Computed values

compound  system  functional  result
alpha-alumina  La-Ge pair (La_Al–Ge_Al), charge +2, spin 1/2, about C1 symmetry, nucleus: Al with 6 O at 1.78 to 2.03 Å, 1.99 Å from the atom with the most spin  HSE06  ²⁷Al nuclear quadrupole coupling constant (NQCC) -5.60 MHz; asymmetry parameter of the electric-field-gradient (EFG) tensor 0.70; spin density integrated over the atom's Voronoi cell -0.007 electrons; s-projected spin magnetization within the atom's PAW sphere -0.002 electrons; integrated p spin density inside the atomic PAW sphere -0.003 electrons; d-projected spin magnetization within the atom's PAW sphere -0.002 electrons
aluminum nitride  Ti-S pair (Ti_Al–S_N), charge +1, spin 1/2, about Cs symmetry, nucleus: Al with 4 N at 1.86 to 1.91 Å, 3.26 Å from the atom with the most spin, mean of 2 alike  PBEsol on HSE06 geometries  ²⁷Al nuclear quadrupole coupling constant (NQCC) 2.48 MHz; spin density integrated over the atom's Voronoi cell 0.005 electrons